Simulation summary

monoclinic Ce-Ru-Sn compound CeRuSn (010) [No. 12], 9.5 Å thick film | GAM | E_vac − E_F: 3.49 eV